With LAK on r²SCAN geometries, we obtain for F-43m GaSb containing 5.5×10²⁰ cm⁻³ of Be_Ga defects (3.12% of Ga sites) (without spin-orbit coupling, r2SCAN+rVV10 cell size and shape kept as before doping, periodically spaced neutral dopants) (remark: not checked against measurements) a doping-induced shift of the lowest level of the split conduction band edge of 0.057 eV, a Bloch spectral weight of the lowest-lying level of the split CB edge of 90 %, an energy of the second-lowest split conduction-band-edge level in the doped crystal relative to the undoped edge of 0.250 eV and a spectral weight of the second-lowest level of the split conduction band edge of 7 %.

With PBEsol ΔSCF on r²SCAN geometries, we obtain for an added O atom (bonded to 6 Ti at 2.19 to 2.21 Å; 4.3 Å into the electrode from the electrode's outer plane) at O on N's site (4.3 Å into the electrode from the electrode's outer plane) in a stack of a-ZrO2 between two TiN(001) contacts (5.2 extra O/nm²) (remark: atoms' shifts narrowly missed their lab check; one small model of the interface; the shift's zero is unsure by a few tenths of an eV; includes this model's interface dipole) an O 1s XPS peak shift toward higher binding energy relative to the mean line of defect-free a-ZrO2 at 3–5.5 Å from the metal of 1.47 eV, an initial-state component of the O 1s CLS vs. the mean line in defect-free a-ZrO2 at 3–5.5 Å from the metal of 2.07 eV and an O 1s core-level shift due to final-state effects, taking as reference the mean line 3 to 5.5 Å from the metal in the defect-free amorphous ZrO2 layer of -0.60 eV.

Calculations on zinc blende Al0.75Sc0.25N with Ca on 8.33% of the cation sites and Hf on 8.33% of the cation sites (stress-free, one quasi-random Al28Sc12Hf4Ca4N48 cell) with r²SCAN+rVV10 (remark: not checked against measurements) yield an a of 4.606 Å.

With RPBE ΔSCF on r²SCAN+rVV10 geometries, we obtain for an F atom (in C5H2F5O2; bonded to C, and to Ti of the surface) of reacted hexafluoroacetylacetone (enol) (split into C5H2F5O2 (on Ti) and F (on Ti)) on pristine TiN (100) facet (adsorbed at a surface density of 0.86 × 10¹⁴ per cm²) (remark: not checked against measurements; other products may be lower) a core-level F 1s binding-energy shift (relative to F bonded to C in gaseous Hhfac, F-C 1.35 Å, after adding the adsorbate-free surface's work function) of -3.74 eV.

Calculations on Ir_Y in rhombohedral YOF in R-3m, #166 with r2SCAN yield a nearest-neighbour Ir–O distance, charge state +4 of 1.78 Å, a Δr(Ir) from the lattice site, q = +4 of 0.25 Å, a nearest-neighbour Ir–O distance, charge state +3 of 1.78 Å, a Δr(Ir) from the lattice site, q = +3 of 0.26 Å, a nearest-neighbour Ir–O distance, charge state +2 of 1.86 Å and a Δr(Ir) from the lattice site, q = +2 of 0.26 Å.

Calculations on a single Au adatom on 1.5% biaxially tensile-strained W(110) with r²SCAN+rVV10 (remark: this method missed its lab check on metal adatoms) yield an adsorption energy relative to the free atom (negative = bound) of -4.272 eV.

With HSE06 ΔSCF on r²SCAN geometries, we obtain for an O atom (neighbours Zn at 1.98 Å (which has 4 O), In at 2.05 Å (4 O), In at 2.07 Å (5 O); 2.35 Å from the defect) at an O vacancy (charge +2; the missing O was bonded to 2 In and 2 Zn; nearest metals In at 2.4 Å, In at 2.5 Å, Zn at 2.6 Å, Zn at 2.6 Å and Zn at 3.4 Å) in a-InZnO (In:Zn = 1:5) (remark: not checked against measurements; a learned potential made the glass; without the cell's charged background, about 0.2 eV higher per unit of positive charge) an O 1s core-level shift (CLS) from the mean O binding energy in the pristine film of 0.45 eV.

Calculations on a shorted capacitor of polar (Pca21) Hf0.5Zr0.5O2 (111) between Rh(111) electrodes (6 cation planes thick, ordered alloy, fcc Rh strained to fit the film, abrupt single-domain model, polarization counted from cubic fluorite, with 1 O removed for each outermost cation at its top interface, polarized toward the top interface) with LDA on r²SCAN+rVV10 geometries (remark: not checked against measurements) yield an E_⊥ in the film (normal to the film plane, negative if opposing P) of -3.3 MV/cm.

With PBE0-D3(BJ)/SMD//B3LYP-D4, we obtain for the aqueous cleavage of the Si-N bond of Si(NHSiH3)(OH)2-NHSiH3 (a cluster model of silicon nitride) by HF2⁻ (3 further explicit waters, etchant at 1 mol/L, associative path) (remark: this method missed its lab check) a free energy of intermediate 1 (adduct) at 25 °C with respect to the separated reactants of 32.9 kJ/mol, a free energy of the second transition state (2 hydrogen transfers) with respect to the isolated reactants at 25 °C of 54.4 kJ/mol, a Gibbs free energy of the second intermediate (adduct) relative to the separated reactants at 25 °C of 11.1 kJ/mol and a ΔG(INT3, adduct) vs. separated reactants at 25 °C of 10.3 kJ/mol.

Calculations on AlAs in F-43m (in biaxial tension in (100), equal strains in the plane, free along its normal) with r2SCAN yield a true stress averaged over the two in-plane directions at ε_biax = 0.8% of 0.93 GPa, a true stress averaged over the two in-plane directions at ε_biax = 2% of 2.25 GPa, a true stress averaged over the two in-plane directions at ε_biax = 4% of 4.22 GPa, a true stress averaged over the two in-plane directions at ε_biax = 6% of 5.96 GPa, a true stress averaged over the two in-plane directions at ε_biax = 8% of 7.50 GPa and a true stress averaged over the two in-plane directions at ε_biax = 10% of 8.88 GPa.

With DD-PBE0 on HSE06 geometries, we obtain for N_i–Sc_Al in AlN (charge 0, spin 1/2, about Cs symmetry, nucleus: N with 4 Al at 1.87 to 1.91 Å, 3.01 Å from the atom with the most spin, mean of 2 alike) an a_iso(¹⁴N) of 2.97 MHz, an axial part b of the ¹⁴N hyperfine interaction (A∥ = a_iso + 2b) of 0.72 MHz, a C_Q(¹⁴N) of 0.26 MHz and a Voronoi spin population of the atom of 0.012 electrons.

With r²SCAN on r²SCAN+rVV10 geometries, we obtain for the adsorbed product of the step WCl5 → WCl4* + Cl* on bare Cu(111) slab (adsorbed at a surface density of 1.14 × 10¹⁴ per cm²) (remark: may be in another magnetic state; the product may have lower forms) an electron work function (EWF) with adsorbate of 4.95 eV.